## selenium (space group No. 55)
r²SCAN+D3(BJ) results
remark: doubtful: it includes the strain energy of another functional's geometry
relative total energy (P3121 phase taken as zero): 144.4 meV/atom

## rutile titanium dioxide
GGA-PBE results
relative total energy (P3121 phase taken as zero): -9.74 meV/atom